Computed values

| Compound | Space group | Case | Theory | Remark | Result |
|---|---|---|---|---|---|
| ZrRuPdGa | I-4m2 | - | PET-OMat-S (machine-learned potential) | - | mean atomic volume 16.1 Å³ per atom |
| TiVW2N4 | Pmm2 | - | rSCAN | - | DOS within ~0.2 eV of E<sub>F</sub> 0.319 states/eV per atom |
| LiNbO3-type zinc tin trioxide | R3c | +0.75% uniaxial strain along [0001] | PBEsol | - | strain energy E<sub>s</sub> 0.366 meV per atom; uniaxial tensile stress (negative in compression) 1.389 GPa |
| NiPtCu<sub>8</sub> | P4/m | +1.6% biaxial strain in the (001) plane, other dimensions held | r2SCAN | doubtful | DOS within ~0.2 eV of E<sub>F</sub> 0.436 states/eV per atom |